Calculated properties

| Compound | System | Method | Shortest Ru-Mo distance from the solute [Å] | Bader charge of the Ru solute [e] | Voronoi volume of the Ru solute [Å³] |
|---|---|---|---|---|---|
| Ru at the Σ3 (112)[1-10] symmetric tilt grain boundary in bcc Mo | most stable site, one solute atom per 0.73 nm² | r2SCAN | 2.68 | -0.85 | 15.7 |